Calculated properties

Calculations on Sc3Al (No. 194) with r2SCAN yield a Sc-3d N(E_F) per eV per Sc atom of 0.96 and an Al-3p N(E_F) per eV per Al atom of 0.18. Calculations on Rb2Sr2IrO6 (No. 12) with r2SCAN yield a net magnetic moment μ of 0.00 μB/atom. Calculations on C21H13CdNO4 (No. 2) with r2SCAN+rVV10 yield a NN H–C separation of 1.08 Å, a NN C–O separation of 1.26 Å, a NN N–C separation of 1.32 Å, a C–C nearest-neighbor distance of 1.37 Å and a NN N–Cd separation of 2.28 Å. With r2SCAN, we obtain for BaSrCeBiO6 (No. 2) a NN Bi–O separation of 2.12 Å, a NN Ce–O separation of 2.13 Å, a NN Sr–O separation of 2.50 Å and a NN Ba–O separation of 2.61 Å. Calculations on Ba4Bi3CuO12 (No. 139) with r2SCAN+U yield a heat of formation of -1.97 eV per atom. With HSE06, we obtain for KAgCuBr5 (No. 15) a maximum magnitude of the atomic-sphere moment μ(Cu) of 0.55 μ_B and a maximum magnitude of the atomic-sphere moment μ(Ag) of 0.23 μ_B. Calculations on CeHTe (No. 187) with r2SCAN yield a net magnetic moment μ of 0.00 μB/atom. Calculations on CsCaTmBr6 (No. 149) with r2SCAN+rVV10 yield a heat of formation of -2.18 eV per atom. With r2SCAN+rVV10, we obtain for Sr2NiRhGe2 (No. 72) an interband contribution to ε_2 at 3 eV of 7.5 and an interband contribution to ε_2 at 5 eV of 4.2. Calculations on CaNi6Zn6 (Immm) with r2SCAN yield a second-order elastic constant C11 of 214 GPa, a second-order elastic constant C12 of 82.3 GPa, a second-order elastic constant C13 of 91.0 GPa, a second-order elastic constant C22 of 250 GPa, a second-order elastic constant C23 of 68.6 GPa and a second-order elastic constant C33 of 230 GPa. With r2SCAN+rVV10, we obtain for C10H6Cu3N16O4 (No. 14) a net magnetic moment μ of 0.00 μB/atom. Calculations on V4O5F7 (No. 1) with r2SCAN+U yield a heat of formation of -2.77 eV per atom. Calculations on bismuth sesquioxide (Bi2O3) (No. 60) with r2SCAN shifted to the HSE06 gap + spin-orbit coupling yield a refractive index n_a at 589 nm of 2.38, a n (E ∥ b, λ = 589 nm) of 2.61 and a RI at 589 nm (along c) of 2.61. Measurements on Bi2O3 (P21/c) find a refractive index of 2.45 (at 589 nm). Measurements on Bi2O3 (monoclinic, P21/c) find a refractive index of 2.45 (at 589 nm, only one index listed). Calculations on Sr3InRhO6 (R-3c) with r2SCAN + spin-orbit coupling yield a valence-band spin splitting Δ_v of 0.00 meV, a coefficient α of the SOC-induced valence-band spin splitting of 0.00 eV Å, a spin splitting Δ_CB of 0.00 meV and a linear spin-splitting coefficient of the conduction band of 0.00 eV Å. With r2SCAN, we obtain for RbSbClF3 (No. 2) a m_e* (13° from [100]) of 0.78 m0, a m_e* at 13° from the (010) plane normal of 1.2 m0 and an electron effective mass in a direction tilted 16 degrees from the c axis of 2.3 m0. With r2SCAN, we obtain for Sr3PaTi2O9 (No. 164) a calculated energy gap E_g in the insulating spin channel of 3.64 eV. With r2SCAN, we obtain for Sr2Pt4Si3Sb (No. 115) a L* of 80, a CIELAB a* of 1, a yellowness (b*) of 4 and a chroma in the CIE L*a*b* colour space of 4. Calculations on C12H10Cl2N2O2 (No. 2) with HSE06 yield a calculated direct gap E_g^dir of 4.38 eV and a calculated E_g^SOC of 4.38 eV. Calculations on ZnNiMnF6 (P-31c) with r2SCAN+U yield a NN Ni–F separation of 2.01 Å, a NN Zn–F separation of 2.03 Å and a NN Mn–F separation of 2.14 Å. Calculations on Ag2BiAlSe4 (Pmn21) with r2SCAN+rVV10 yield a second-order elastic constant C44 of 5.2 GPa, a second-order elastic constant C55 of 10.7 GPa and a second-order elastic constant C66 of 10.1 GPa. With r2SCAN, we obtain for MgRuRhSb (F-43m) a NN Mg–Rh separation of 2.71 Å, a NN Mg–Ru separation of 2.71 Å and a NN Ru–Sb separation of 2.71 Å. Calculations on Co6NiPt (No. 12) with r2SCAN yield a V/N of 11.4 Å³/atom. With r2SCAN, we obtain for BaNd2Ti3O10 (No. 63) a NN Ti–O separation of 1.75 Å, a NN Nd–O separation of 2.41 Å and a NN Ba–O separation of 2.66 Å. Calculations on Mg3Rh3In (No. 166) with r2SCAN yield a shear elastic modulus of 62.2 GPa, an elastic modulus (E) of 158 GPa, a lateral contraction ratio ν of 0.27, a ρ_calc of 6.87 g cm⁻³, a bulk modulus under hydrostatic loading of 113 GPa and a universal anisotropy index A^U of 0.06.